DFT results

When antimony diffusing via Si⁰–Si³⁺–O at the SiO2/Si(111) interface (model A, entry 30, Si–Si bond length 2.39 Å, Si–O–Si bond angle 136°) is calculated with HSE06 (VASP, on relaxed structures), the energy of formation relative to the atom in the silicon crystal is 1.71 eV and the hop reaction energy (EFS − EIS) is 1.46 eV.